Computed values

We ran SOGGA on CuAlSe2 (copper aluminum diselenide) (P42/m, No. 84) (remark: without LO-TO splitting) and found that its top zone-centre optical mode is 430 cm-1.

When NaBC (P63/mmc) is calculated with DFT-LDA, the lowest optical phonon frequency at Γ (imaginary shown as negative) is 162.2 cm-1.

When PbCa2I6 (C2/m, No. 12) is calculated with revTPSS (remark: doubtful: it includes the strain energy of another functional's geometry), the formation energy per atom is -1.46 eV atom⁻¹.

When Nb2Co3Rh3 (Fmmm) is calculated with PET-OMat-S (machine-learned potential), the formation energy per atom is -0.31 eV atom⁻¹.